{"formula": "Sc3MgAu4", "sg": "R-3m", "case": "(0001) surface", "xc": "r2SCAN+rVV10", "surface energy per unit area [J/m^2]": 1.39}
{"formula": "(123) scheelite lutetium orthovanadate surface", "xc": "r2SCAN meta-GGA", "surface energy per unit area [J/m^2]": 1.10}
{"formula": "Nb2Co21B6", "sg": "Fm-3m", "case": "(100) surface", "xc": "r2SCAN meta-GGA", "surface energy per unit area [J/m^2]": 2.93}
{"formula": "(011) V2As24O41 surface", "sg": "P222, no. 16", "xc": "r2SCAN meta-GGA", "surface energy per unit area [J/m^2]": 0.02}
{"formula": "(110) intermetallic Fe2Be surface", "sg": "I4/mcm, no. 140", "xc": "r2SCAN meta-GGA", "surface energy per unit area [J/m^2]": 2.73}
{"formula": "silver zinc indium selenide (AgZnInSe3)", "sg": "I-42d, no. 122", "case": "(105) surface", "xc": "r2SCAN+rVV10", "surface energy per unit area [J/m^2]": 0.50}
{"formula": "(01-15) Zr2PS surface", "sg": "R3m, no. 160", "xc": "r2SCAN meta-GGA", "surface energy per unit area [J/m^2]": 0.86}
{"formula": "silver tin telluride (Ag3SnTe3)", "sg": "R-3, no. 148", "case": "(2-1-13) surface", "xc": "r2SCAN meta-GGA", "surface energy per unit area [J/m^2]": 0.19}